Mg substituting for Cu at the (211) twin boundary in θ-CuAl2, one solute atom per 0.74 nm² | PBEsol (remark: not checked against measurements; a lower, rearranged form isn't counted) | segregation energy at the most stable site, relative to a substitutional site in bulk CuAl$_2$ (negative = favorable segregation): -0.66 eV